Simulation summary

HSE06 (partly with r²SCAN force constants) + T-matrix and Boltzmann transport gives Zn on Si's site in 3C-SiC (space group F-43m) (charge -2, no free-carrier scattering, 1e20 defects/cm³) (remark: the same calculation in r2SCAN missed its lab check on dopants that give free carriers; the defect's scattering is probably a little low; may not be converged in the phonon mesh) a phonon thermal conductivity at 200 K of 368 W/(m·K), a phonon thermal conductivity at 400 K of 194 W/(m·K) and a phonon thermal conductivity at 600 K of 137 W/(m·K).